DFT results

Compound & System & Functional & Remark & Result \\
\hline
a-InGaZnO4 obtained at a quenching rate of 270 K ps⁻¹ & O atom (bonded to 2 In, 1 Ga and 1 Zn; to 2 In and 1 Ga without the defect; 2.91 Å from the defect) at interstitial H (charge +1; as a hydroxyl; nearest metals Zn at 2.6 Å, In at 2.6 Å, In at 2.7 Å, Zn at 2.9 Å and Ga at 3.2 Å) & HSE06 on r2SCAN geometries & such values missed their lab check; a learned potential made the glass; includes a lasting rearrangement of the glass & oxygen-17 quadrupolar coupling C_Q -2.94 MHz \\
amorphous In-Ga-Zn oxide (In:Ga:Zn = 2:1:3) & O atom (bonded to 2 In and 2 Zn; 3.00 Å from the defect) at an O vacancy holding one H (charge -1; as H on metal; the missing O was bonded to 1 In, 1 Ga and 1 Zn; nearest metals Zn at 1.7 Å, Ga at 1.7 Å, In at 2.3 Å, In at 2.8 Å and Zn at 3.2 Å) & r2SCAN & such values missed their lab check; a learned potential made the glass; it may ionize in a larger cell; metals trap two of the electrons, and in HSE06 such forms are almost never as stable as charge +1 & oxygen-17 quadrupolar coupling C_Q -3.10 MHz; electric-field-gradient (EFG) asymmetry η 0.83 \\
amorphous In-Ga-Zn oxide (In:Ga:Zn = 1:4:1) & O atom (bonded to 2 Ga and 1 Zn at 1.82 to 2.08 Å), defect-free, quenched sample 7 & LAK on r2SCAN geometries & such values missed their lab check; a learned potential made the glass & oxygen-17 quadrupolar coupling C_Q 4.40 MHz \\
amorphous In-Ga-Zn-O (In:Ga:Zn = 2:1:1) & O atom (bonded to 2 In, 1 Ga and 1 Zn; 4.00 Å from the defect) at an O vacancy with one H 2.2 Å away (charge -1; as H on metal; the missing O was bonded to 1 In and 2 Ga; the metals nearest to the vacant site are Ga at 1.0 Å, Ga at 1.8 Å, In at 2.7 Å, In at 3.0 Å and Zn at 3.4 Å) & HSE06 on r2SCAN geometries & such values missed their lab check; a learned potential made the glass; metals trap two of the electrons, and in HSE06 such forms are almost never as stable as charge +1 & oxygen-17 quadrupolar coupling C_Q -1.14 MHz \\
amorphous In-Zn-O with In:Zn = 1:3 & O atom (bonded to 2 In and 2 Zn; 2.74 Å from the defect) at an O vacancy with one H 4.1 Å away (charge -1; as H on metal; the missing O was bonded to 1 In and 3 Zn; the metals nearest to the vacant site are In at 1.4 Å, Zn at 1.8 Å, Zn at 2.1 Å, Zn at 2.7 Å and Zn at 3.3 Å) & LAK on r2SCAN geometries & such values missed their lab check; a learned potential made the glass; it may ionize in a larger cell; metals trap two of the electrons, and in HSE06 such forms are almost never as stable as charge +1; the sign means little, as η is near 1 & oxygen-17 quadrupolar coupling C_Q -1.90 MHz \\
amorphous In-Ga-O with In:Ga = 1:5 & O atom (bonded to 2 In and 1 Ga; 3.28 Å from the defect) at an O vacancy (charge 0; the missing O was bonded to 1 In and 2 Ga; nearest metals Ga at 1.3 Å, Ga at 1.8 Å, In at 2.4 Å, Ga at 3.3 Å and Ga at 3.6 Å) & HSE06 on r2SCAN geometries & such values missed their lab check; a learned potential made the glass & oxygen-17 quadrupolar coupling C_Q 4.75 MHz \\
amorphous Ga-Zn-O with Ga:Zn = 1:5 & O atom (bonded to 1 Ga and 2 Zn; 2.30 Å from the defect) at interstitial H (charge -1; as H on metal; nearest metals Zn at 1.6 Å, Zn at 1.7 Å, Zn at 3.1 Å, Zn at 3.5 Å and Ga at 3.5 Å) & LAK on r2SCAN geometries & such values missed their lab check; a learned potential made the glass; usually not the lowest form at this charge; includes a lasting rearrangement of the glass & oxygen-17 quadrupolar coupling C_Q 3.78 MHz \\
amorphous In-Ga-Zn oxide (In:Ga:Zn = 4:1:1) & O atom (bonded to 4 In; 3.46 Å from the defect) at interstitial H (charge +1; as a hydroxyl; nearest metals In at 2.7 Å, Zn at 2.7 Å, Zn at 2.8 Å, In at 2.8 Å and In at 2.9 Å) & LAK on r2SCAN geometries & such values missed their lab check; a learned potential made the glass & oxygen-17 quadrupolar coupling C_Q 1.58 MHz \\
amorphous In-Zn-O with In:Zn = 1:5 & O atom (bonded to 2 In and 3 Zn; 3.03 Å from the defect) at interstitial H (charge -1; as H on metal; nearest metals In at 1.8 Å, Zn at 2.7 Å, In at 2.8 Å, Zn at 2.9 Å and Zn at 2.9 Å) & LAK on r2SCAN geometries & such values missed their lab check; a learned potential made the glass; usually not the lowest form at this charge; includes a lasting rearrangement of the glass & oxygen-17 quadrupolar coupling C_Q -1.26 MHz \\
amorphous In-Ga-O with In:Ga = 1:1 & O atom (bonded to 5 In; 3.00 Å from the defect) at an O vacancy (charge +2; the missing O was bonded to 4 In; nearest metals In at 2.1 Å, In at 2.2 Å, In at 2.2 Å, In at 2.2 Å and Ga at 3.4 Å) & HSE06 on r2SCAN geometries & such values missed their lab check; a learned potential made the glass & oxygen-17 quadrupolar coupling C_Q 1.39 MHz \\
amorphous In-Zn oxide (In:Zn = 5:1) & O atom (bonded to 4 In; 3.37 Å from the defect) at an O vacancy holding two H (charge 0; as two H on metals; the missing O was bonded to 3 In; nearest metals In at 2.0 Å, In at 2.1 Å, In at 2.2 Å, In at 3.3 Å and Zn at 3.3 Å) & HSE06 on r2SCAN geometries & such values missed their lab check; a learned potential made the glass & oxygen-17 quadrupolar coupling C_Q 3.18 MHz \\
amorphous In-Zn-O with In:Zn = 1:2 & O atom (bonded to 1 In and 3 Zn; 3.48 Å from the defect) at interstitial H (charge +1; as a hydroxyl; nearest metals Zn at 2.5 Å, In at 2.6 Å, Zn at 2.6 Å, Zn at 2.6 Å and In at 3.0 Å) & HSE06 on r2SCAN geometries & such values missed their lab check; a learned potential made the glass; includes a lasting rearrangement of the glass & oxygen-17 quadrupolar coupling C_Q 2.95 MHz \\